Zn5Au(10-10) surface in P-62m, No. 189, 12.4 Å film by vdW-DF2 (remark: doubtful: it includes the strain energy of another functional's geometry) → specific surface energy 0.48 J/m2
Ti7HfS8 in P-6m2, No. 187 by PET-OMAD-S (machine-learned potential) → volume per atom 14.6 Å³/atom